[HSE06 at r2SCAN's lattice] 4H-SiC [P63mc], N on C's site next to a vacancy of C, 4H polytype, charge 0, Cs symmetry: average distance between the defect N atom and 3 neighboring Si atoms = 1.799 Å
[HSE06 at r2SCAN's lattice] diamond cubic silicon, defect pair of substitutional N and substitutional B (N_Si–B_Si), 0 charge state, C_3v configuration: average N–Si bond length (3 bonds of the defect N, 64-site supercell, single k-point) = 1.849 Å, average B–Si bond length (3 bonds of the defect B, 64-site supercell, single k-point) = 2.041 Å